DFT results

- IrI₃ on Ir(111): rev-vdW-DF2 shortest bond from adsorbate Ir to surface Ir 2.64 Å, shortest interfacial I–Ir bond, adsorbate I to surface Ir 2.68 Å, length of the longest Ir-I bond within the adsorbed species 2.65 Å